orthorhombic Na2CdCl4 (space group Cmmm) by DD-RSH-CAM → calculated lowest direct bandgap 7.624 eV
rhombohedral SrBaSSe (space group R3m) by TASK → calculated lowest direct bandgap 3.952 eV